Calculated properties

PtTaSSe3 [P3m1] was studied in r2SCAN+D3(BJ), where its near-Fermi-level density of states (DOS, window half-width ≈ 0.4 eV) equals 0.306 states/eV per atom.
cubic BaFeO3 [Pm-3m] was studied in WC, where its near-Fermi-level density of states (DOS, window half-width ≈ 0.4 eV) equals 0.256 states/eV per atom, its spin polarization near EF equals -20.03 % and its highest spin moment of any atom equals 2.919 Bohr magnetons.